Computed values

wurtzite AlN (P63mc), Hf on Al's site next to O on N's site, charge -1, spin 1/2, about Cs symmetry, nucleus: Al with 3 N at 1.94 to 1.96 Å, 2.7 Å from the atom with the most spin / r2SCAN on HSE06 geometries (remark: the isotropic part lacks core polarization) / isotropic ²⁷Al hyperfine coupling a: -128 MHz / axial ²⁷Al hyperfine coupling b (A∥ = a + 2b): -7.75 MHz
theta-aluminum oxide (C2/m), Si substituting for Al, charge 0, spin 1/2, on the Al site with 4 O at a mean 1.77 Å, about C1 symmetry, nucleus: Al with 6 O at 1.82 to 2.01 Å, 3.28 Å from the atom with the most spin / PBEsol on HSE06 geometries (remark: this charge is never the stable one; the isotropic part lacks core polarization) / isotropic ²⁷Al hyperfine coupling a: 99.4 MHz / axial ²⁷Al hyperfine coupling b (A∥ = a + 2b): 3.36 MHz